Q: What does optB88-vdW//rev-vdW-DF2 give for CH2CCHCHCHCHCHCH* → CHCHCHCHCHCHCCH* + H* on the Al-terminated θ-CuAl2(001) surface (remark: not checked against measurements)?
A: The surface reaction energy ΔE, each adsorbate in its own cell is 0.25 eV.

Task: estimate the scalar-relativistic LDA result for an isolated pair of neutral Si and Hg atoms (lowest electronic state found, head-on collision, by centre-of-mass energy) (remark: not checked against measurements).
Answer: apsis of the collision at 1 eV 1.894 Å, apsis of the collision at 3 eV 1.772 Å, apsis of the collision at 10 eV 1.564 Å, apsis of the collision at 30 eV 1.327 Å, apsis of the collision at 100 eV 1.058 Å and apsis of the collision at 300 eV 0.824 Å

Q: What does r2SCAN + spin-orbit coupling + Boltzmann transport with a constant mean free path give for SrTl (Pm-3m) (structure optimized with r2SCAN) (remark: the same calculation in r2SCAN missed its lab check)?
A: The apparent carrier conc. n_Hall at 295 K (from magnitude of avg. RH) is 42.8 ×10²² cm⁻³ and the Hall-effect mobility at 295 K per nm of carrier mean free path is 0.0962 cm²/Vs.

Task: estimate the GGA-PBEsol result for cleavage along a (0001) plane doped with Sn at Co sites in Co (cobalt) (P63/mmc) (Sn coverage 4.78 atoms nm⁻² or 1 per 4 primitive 1×1 cells, no net cell charge, cleavage through a 1.98 Å interlayer gap).
Answer: maximum local magnetic moment at a rigid opening of 0.25 Å 1.72 μ_B, maximum local magnetic moment at a rigid opening of 0.45 Å 1.75 μ_B, maximum local magnetic moment at a rigid opening of 0.51 Å 1.76 μ_B, maximum local magnetic moment at a rigid opening of 0.65 Å 1.77 μ_B, maximum local magnetic moment at a rigid opening of 0.9 Å 1.78 μ_B and maximum local magnetic moment at a rigid opening of 1.4 Å 1.79 μ_B

Q: What does r2SCAN on r2SCAN+rVV10 geometries give for an O atom (in C5MoO5; bonded to C; one of 5 alike) of reacted Mo(CO)6 (split into C5MoO5 (on Co and Si) and CO (on Co)) on bare CoSi2(111), ending in a Si-Co-Si trilayer (coverage 0.91 per nm²) (remark: other products may be lower)?
A: The ground-state QTAIM charge of O is -1.12 e and the range (max − min) of O 1s shifts over like atoms in the initial-state approximation is 0.31 eV.

Task: estimate the transition-state theory on optB88-vdW//r2SCAN+rVV10 result for dicarbonyl(methylcyclopentadienyl)(nitrosyl)molybdenum adsorbed on pristine Pt(111) (simulation cell cross-section 1.07 nm²) (remark: not checked against measurements; its electronic state is in doubt).
Answer: Arrhenius activation energy for molecular desorption (250 °C) 2.67 eV, log10(k_des/s⁻¹) for molecular desorption at 150 °C -12.6, log10(k_des/s⁻¹) for molecular desorption at 250 °C -6.5, log10(k_des/s⁻¹) for molecular desorption at 350 °C -2.4 and log10(k_des/s⁻¹) for molecular desorption at 450 °C 0.6

Q: What does HISS give for a vacancy of Hf in HfSiO4 (I41/amd) (net spin 0 μB at charge -2 and 1 μB at charge -3) (remark: one charge is never the lowest (negative U); this method missed its lab check)?
A: The (2-/3-) thermodynamic transition level above the valence band edge is 2.85 eV and the (2-/3-) thermodynamic transition level below the conduction band edge is 5.36 eV.

Task: estimate the transition-state theory on optB88-vdW//r2SCAN+rVV10 result for the reaction Si-H* + Ru(tmm)(CO)3 → Si-Ru(CO)3(tmm·H)* (Ru(tmm)(CO)3 = tricarbonyl(trimethylenemethane)ruthenium) at a full inhibitor layer of butylphosphonic acid (bound by BuPO3H2 + H* → PC4H10O3* + H2; 5.1 per nm²) on Si(100)-(2×1), with one H on each dimer atom (1.18 nm² cell, gas at 10 Pa) (remark: not checked against measurements; a surface atom is drawn up, over an unknown barrier; from a constrained structure, not a true saddle; its electronic state is in doubt; other bonds change too; with estimated vibrations).
Answer: log10 of the rate constant from the adsorbed state in s⁻¹ at 250 °C -42.9

Task: estimate the ωB97X-D3(BJ) result for gaseous Si(O)H2 (name: dihydridooxosilicon).
Answer: Si–O interatomic distance 1.515 Å, centre-to-ligand Si–H distance 1.482 Å, ∠H–Si–H 112 ° and ∠H–Si–O 124 °

Task: estimate the r2SCAN+rVV10 result for one CH4 molecule in SiO2 in a low-density amorphous state (transition state at a single cell's bottleneck: centre to nearest atom of the empty glass 2.79 Å, ring composition 10 Si and 10 O, shortest guest–glass separation H···O 2.42 Å) (remark: the glass is a bond-switching model).
Answer: 13th largest harmonic wavenumber of the guest species with the host immobilized 120 1/cm

Q: What does r2SCAN-D4/SMD//B3LYP-D4 with no outer waters and a literature proton hydration energy give for the loss of H⁺ from [Sc(OH)(H2O)5]²⁺ to form [Sc(OH)2(H2O)4]⁺ in aqueous solution (remark: the same calculation in ωB97M-V/SMD missed its lab check; the method's mean absolute error on like measurements is 4.0 log units; a structure keeps a stray imaginary mode)?
A: The dissociation constant (pKa, 25 °C) is 3.4.

Task: estimate the transition-state theory on ωB97M-V//r2SCAN+rVV10 result for the reaction O-[C3H9Si]* + Hf(MeCp)2Me2 → O-Hf(MeCp)2Me* + [C3H9Si]Me (Hf(MeCp)2Me2 = dimethylbis(methylcyclopentadienyl)hafnium) at a full inhibitor layer of (dimethylamino)trimethylsilane (bound by SiMe3(NMe2) + H* → SiC3H9* + C2H7N; 2.5 per nm²) on amorphous HfO2 with 6.7 OH per nm² (1.19 nm² cell, gas at 10 Pa) (remark: not checked against measurements; from a constrained structure, not a true saddle; one patch of a glass that a learned potential made; the final products' energy is unknown; with estimated vibrations).
Answer: log10(net TOF / s⁻¹) at 150 °C, without competing reactions -36.9, log10(net TOF / s⁻¹) at 250 °C, without competing reactions -30.5 and log10(net TOF / s⁻¹) at 350 °C, without competing reactions -26.1

Q: What does LAK on r2SCAN geometries give for a Zn atom (bonded to 4 O; 3.61 Å from the defect) at an O vacancy holding two H (charge 0; as two H on metals; the missing O was bonded to 2 Ga and 1 Zn; nearest metals Ga at 1.9 Å, Zn at 2.1 Å, Ga at 2.5 Å, Ga at 3.1 Å and Zn at 3.4 Å) in amorphous form of InGaZnO4 (remark: such values missed their lab check; a learned potential made the glass)?
A: The ⁶⁷Zn NQCC (C_Q) is 32.2 MHz.

Task: estimate the PBE0-D3(BJ)//ωB97X-D3(BJ) result for the gas-phase dissociative ionization e⁻ + Hhfac → CF3C(OH)CC(O)CF3⁺ (rearranged) + H + 2 e⁻ (parent molecule: hexafluoroacetylacetone (enol)).
Answer: thermochemical onset at 0 K 14.37 eV

Task: estimate the r2SCAN+rVV10 result for a short-circuited metal-insulator-metal stack of hexagonal wurtzite AlN(0001) with SrO-terminated SrVO3(001) on both sides (8 cation planes thick, cubic perovskite SrVO3 strained to fit the film, single domain, planes counted from the interface that the polarization points away from) (remark: not checked against measurements; an electrode reconstructed; an interface reacted).
Answer: layer-resolved out-of-plane cation–anion polar shift (cation layer 7) 0.51 Å and layer-resolved out-of-plane cation–anion polar shift (cation layer 8) 0.44 Å

Task: estimate the rev-vdW-DF2 result for CH3CH2CH2CH3 on Mo(110).
Answer: d_C–C of the adsorbed species 1.52 Å

Q: What does PBEsol ΔSCF on r2SCAN+rVV10 geometries give for an O atom (bonded to 2 O) of intact adsorbed O3 on Ir(111) slab with a p(2×2) array of O adatoms in threefold fcc positions (¼ monolayer) (adsorption density 0.98 nm⁻²) (remark: at best metastable, as a reacted form is lower)?
A: The binding energy Eb of the oxygen 1s level with respect to the Fermi energy after calibration to one experimental line is 532.81 eV.

Q: What does r2SCAN-D4//ωB97X-D3(BJ) give for gaseous LuBr3 (name: lutetium tribromide) (remark: not checked against measurements)?
A: The vertical ionisation energy (VIE) is 9.94 eV, the adiabatic ionization energy (AIE) is 9.83 eV, the EA_vert is 1.65 eV, the adiabatic electron affinity Eea is 1.70 eV and the first VDE of the corresponding monoanion is 1.87 eV.

Task: estimate the r²SCAN result for the (10-11) coherent twin boundary in Re (rhenium) (P63/mmc) (remark: rough).
Answer: normal displacement across the fault (positive for expansion) 0.03 Å

Q: What does LAK on r2SCAN geometries give for an In atom (bonded to 5 O; 3.28 Å from the defect) at interstitial H (charge +1; as a hydroxyl; nearest metals Ga at 2.4 Å, Ga at 2.6 Å, In at 2.8 Å, Zn at 3.1 Å and In at 3.3 Å) in a-In–Ga–Zn–O with cation ratio In:Ga:Zn = 1:1:2 (remark: such values missed their lab check, which had only other elements; a learned potential made the glass)?
A: The C_Q (e²qQ/h) of ¹¹⁵In is -124 MHz.

Task: estimate the r2SCAN + spin-orbit coupling + Boltzmann transport with a constant mean free path result for Ni5Ga3 (Cmmm) (geometry optimized at the r²SCAN level, axis convention c < a < b) (remark: not checked against measurements).
Answer: orbital magnetoresistance with the field perpendicular to the current (three-axis average, field × mean free path = 100 T nm) 1.2 %, orbital magnetoresistance with the field perpendicular to the current (three-axis average, field × mean free path = 1000 T nm) 29 %, longitudinal orbital MR (three-axis average, field × mean free path = 100 T nm) 0.46 % and longitudinal orbital MR (three-axis average, field × mean free path = 1000 T nm) 12 %

Task: estimate the HISS result for oxygen vacancy with incorporated hydrogen near the interface between amorphous Al2O3 and the amorphous InGaZn4O7 beneath it (2.2 angstroms inside the InGaZn4O7 (amorphous) from interface 1) (remark: one site in one model; the glass itself may hold the carrier; the passivant doesn't stay bonded at the defect; includes a wider rearrangement of the stack; its depth differs with its charge; the same calculation in HSE06 missed its lab check).
Answer: Fermi level above the amorphous InGaZn4O7 VBM at which charge states +3 and +1 have equal formation energy 2.41 eV

Q: What does r2SCAN-D4//ωB97X-D3(BJ) give for the electron-induced heterolytic cleavage SnH2 → SnH⁺ + H⁻ in the gas phase (remark: not checked against measurements)?
A: The thermochemical onset at 0 K is 9.31 eV.

Task: estimate the HSE06 ΔSCF on r2SCAN geometries result for a nearest-neighbor C_O–N_O pair in alpha-alumina (charge +3, atom: N with 1 C at 1.29 Å and 3 Al at 1.93 to 2.15 Å, part of the defect) (remark: such values missed their lab check).
Answer: N 1s XPS chemical shift vs. N on the O site (q = -1) 5.53 eV